First-principles data

| formula | symmetry | system | method | result |
|---|---|---|---|---|
| NaMgAl13Te20 | P1 | - | r2SCAN+rVV10 | atomic volume 32.0 Å^3/atom |
| Ba7Bi3 | I4/mmm | - | r2SCAN+rVV10 | shear modulus of elasticity 13 GPa; Young's modulus 33 GPa |
| LaNiGa2 | Cmcm | (100) surface, no spin | r2SCAN | work function Φ 3.55 eV |
| PbMg15Te16 | I-43m | H interstitial (H_i) | r2SCAN, against HSE06's band edges | donor CTL below the CB minimum 1.65 eV; acceptor ionization energy ΔEA from the valence band edge 0.76 eV; deepest defect level measured from the nearest band edge 0.76 eV; formation energy of interstitial H⁺ with the Fermi level at the valence band maximum 1.07 eV |